DFT results

Q: What does r2SCAN give for the (103) surface of Hf2Ta4N3 in P42/mnm?
A: The work function is 3.5 eV.

Q: What does PBEsol give for the (110) surface of Er1 Os1 in Pm-3m, No. 221?
A: The work function is 2.9 eV.

Q: What does r2SCAN give for the (001) surface of B2 Co2 Er1 in I4/mmm, No. 139 (spin polarisation off)?
A: The work function is 2.0 eV.